Computed values

| Compound | Symmetry | Case | Method | Remark | Result |
|---|---|---|---|---|---|
| Ag + Pb system (two neutral atoms in free space) | - | lowest electronic state found, classical scattering by the repulsive part of the potential, Pb striking Ag at rest, by laboratory energy | scalar-relativistic r2SCAN | not checked against measurements | nuclear stopping cross section at 292 eV 763 eV Å²; nuclear stopping cross section at 876 eV 1510 eV Å²; nuclear stopping cross section at 2921 eV 2900 eV Å²; nuclear stopping cross section at 8763 eV 4890 eV Å² |
| w-AlN:In with In at 33.3% of cation sites | - | (0001) film at -1% biaxial strain, one quasi-random Al32In16N48 cell, single domain | r2SCAN+rVV10 | not checked against measurements | piezoelectric modulus e33 1.15 C m⁻²; piezoelectric modulus e31 -0.66 C m⁻²; piezoelectric modulus e15 -0.46 C m⁻²; piezoelectric stress constant e31,f of a clamped thin film -1.01 C m⁻² |
| He + Cu system (two neutral atoms in free space) | - | lowest electronic state found, positive if the Cu end is positive | scalar-relativistic r2SCAN | - | dipole at 0.05 Å internuclear separation -0.34 D; dipole at 0.07 Å internuclear separation -0.46 D; dipole at 0.1 Å internuclear separation -0.54 D; dipole at 0.125 Å internuclear separation -0.56 D; dipole at 0.15 Å internuclear separation -0.57 D; dipole at 0.2 Å internuclear separation -0.63 D |
| Co/Si-terminated CoSi₂(110) with one Si atom 3.8 Å below the surface replaced by Ru | - | - | r2SCAN+rVV10 on rescaled rev-vdW-DF2 geometries | the same calculation in rev-vdW-DF2 missed its lab check on pure metals | E_f(Ru_Si) with respect to solid Ru and Si 0.92 eV |
| O vacancy near the SiO₂/Si₃N₄ interface | - | 5.2 Å into the amorphous SiO2 from interface 2, at a site bonded to 2 Si | hybrid DFT (HSE06) | one site in one model; shallow levels aren't counted | stable charge state at the VBM of amorphous Si₃N₄ 2 e; q(EF = E_CBM), a-Si₃N₄ 0.00 e |
| β-Si₃N₄(0001) with surface densities of 6.0 nm⁻² for NH₂ and 6.0 nm⁻² for NH | - | band of the symmetric N-H stretch of weakly hydrogen-bonded NH2 bonded to Si (one mode per cell) at the reacting site after the step N-H* + SiMe3Cl → N-SiMe2Cl* + CH4, 1.5 nm² cell | r2SCAN+rVV10 | the product may have lower forms | ⟨d⟩ of the stretching bonds 1.012 Å; bond-projected interatomic force constant in Cartesian coordinates 41.4 eV/Å²; hydrogen-bond length from H to Cl or N 2.40 Å |
| RuAl (ruthenium aluminide) | Pm-3m | Ar bound to the Ru vacancy, Ar next to 8 Al and 6 Ru | RPBE on rescaled r2SCAN geometries | not checked against measurements; the small cell strains the interstitial, raising its energy | interstitial Ar–vacancy binding energy without zero-point correction (positive = attractive) 5.73 eV; Ar–vacancy binding energy (relative to interstitial Ar, positive for attraction, with r2SCAN ZPE correction) 5.75 eV |
| Cu-for-Al substitution at the Σ5 (310)[001] symmetric tilt grain boundary in IrAl of CsCl type | - | substituting for Al 1.3 Å from the boundary plane, one solute atom per 0.85 nm² | DFT (r2SCAN) | not checked against measurements | segregation energy relative to a substitutional site in bulk IrAl (negative = favorable segregation) -0.06 eV |